{"formula": "trigonal CdZn2O3", "sg": "P3m1, trigonal", "case": "lithium atom occupying a zinc lattice site (Li_Zn) (site 3 of 4), 1 in 12", "xc": "DFT (PBE)", "lattice constant a [Å]": 3.380, "lattice constant c [Å]": 16.73, "mean distance from the doped site to its 4 nearest neighbours [Å]": 2.073, "change in volume per atom [%]": -0.421}
{"formula": "boron arsenide", "case": "free-standing 2D crystal", "xc": "DFT (PBEsol)", "lattice constant a [Å]": 3.362, "height between the outermost atoms [Å]": 0.000}